PBEsol gives a lone Fe ad-atom on Ru(10-10) (remark: the saddle is unconfirmed) a nearest-neighbor Ru distance at the saddle point of the minimum-barrier hop of 2.23 angstrom, a perpendicular height at the transition state for the most favourable hop, referenced to the clean surface's highest atom of 1.41 angstrom, an atoms-in-molecules (AIM) charge at the saddle point of the minimum-barrier hop of 0.34 e and an adatom spin moment magnitude (Hirshfeld) at the lowest-barrier hopping saddle point of 3.09 Bohr magnetons.